{"formula": "P63/mmc Mg(0001)/Pnma IrGe(101) junction", "xc": "r²SCAN+rVV10", "W_sep [J m-2]": 2.52, "d_min (film–substrate) [Å]": 2.59, "work function of Mg minus that of IrGe [eV]": -1.13}
{"formula": "P-421m AgYTe2(001)/Fm-3m RbBr(100) junction", "xc": "r²SCAN+rVV10", "W_sep [J m-2]": 0.350, "d_min (film–substrate) [Å]": 3.03, "interfacial dipole shift [eV]": 1.29}
{"formula": "Fm-3m CsH(100) on Pm-3m BaSnO3(100)", "xc": "r²SCAN+rVV10", "W_sep [J m-2]": 1.65, "d_min (film–substrate) [Å]": 1.82, "interfacial dipole shift [eV]": -2.94}
{"formula": "Im-3m W(100)/I23 Bi12GeO20(100) junction", "xc": "r²SCAN+rVV10", "remark": "this method failed a lab check: work of separation", "W_sep [J m-2]": 3.34}